DFT results

Task: estimate the PBE result for KCuZnTe2 [Cccm].
Answer: theoretical density 4.94 g/cm3 and crystal binding energy relative to isolated atoms 2.59 eV/atom
Experimentally, KCuZnTe2 (tetragonal, I4/mmm) has a density of 5.172 g/cm³ (X-ray density).

Q: What does r2SCAN+rVV10 give for ordered Ba0.5Sr1.5NbMoO6 [P-4]?
A: The theoretical density is 6.15 g/cm3, the crystal binding energy relative to isolated atoms is 6.36 eV/atom and the total DOS at the Fermi energy is 0.042 per eV per atom.

Q: What does r2SCAN give for MnSr4O5 [P2_1/m]?
A: The theoretical density is 4.95 g/cm3, the signed distance to the hull of all other phases (positive above) is 64 meV atom⁻¹ and the crystal binding energy relative to isolated atoms is 5.19 eV/atom.

Q: What does PBE give for RbSbF6 [I41]?
A: The theoretical density is 1.86 g/cm3, the signed distance to the hull of all other phases (positive above) is 44 meV atom⁻¹ and the crystal binding energy relative to isolated atoms is 3.81 eV/atom.

Q: What does r2SCAN give for BaSrScAlTe5 [Cmc21]?
A: The theoretical density is 5.10 g/cm3, the signed distance to the hull of all other phases (positive above) is 28 meV atom⁻¹ and the crystal binding energy relative to isolated atoms is 4.03 eV/atom.

Task: estimate the PBE result for Ba2PCl [R-3m].
Answer: theoretical density 3.94 g/cm3, signed distance to the hull of all other phases (positive above) -58 meV atom⁻¹ and crystal binding energy relative to isolated atoms 3.89 eV/atom
Measurements on Ba2PCl (R-3m) find a density of 4.01 g/cm³ (anti-α-NaFeO2 type).

Task: estimate the r2SCAN+U result for MgV4O5 [P3m1].
Answer: theoretical density 5.16 g/cm3 and signed distance to the hull of all other phases (positive above) 22 meV atom⁻¹

Task: estimate the r2SCAN result for Ni4Th4Si7 [Cmcm].
Answer: theoretical density 8.48 g/cm3, signed distance to the hull of all other phases (positive above) 28 meV atom⁻¹, crystal binding energy relative to isolated atoms 5.85 eV/atom and total DOS at the Fermi energy 0.47 per eV per atom

Q: What does r2SCAN give for Al2Be10C5N2 [P-3m1]?
A: The theoretical density is 2.69 g/cm3, the signed distance to the hull of all other phases (positive above) is 68 meV atom⁻¹ and the crystal binding energy relative to isolated atoms is 5.39 eV/atom.

Task: estimate the r2SCAN result for eskolaite (Cr2O3).
Answer: theoretical density 5.24 g/cm3, signed distance to the hull of all other phases (positive above) -129 meV atom⁻¹ and crystal binding energy relative to isolated atoms 5.53 eV/atom
When it is measured, the density is 5.21 g/cm³ (corundum) and the cohesive energy is 5.5294 eV per atom (hexagonal, 0 K).

Q: What does r2SCAN+rVV10 give for La2I3 [C2/m]?
A: The theoretical density is 5.42 g/cm3, the signed distance to the hull of all other phases (positive above) is 91 meV atom⁻¹ and the crystal binding energy relative to isolated atoms is 3.98 eV/atom.

Q: What does r2SCAN give for Pd3Se2S4 [P2_1/c]?
A: The theoretical density is 5.28 g/cm3, the signed distance to the hull of all other phases (positive above) is 8 meV atom⁻¹ and the crystal binding energy relative to isolated atoms is 3.57 eV/atom.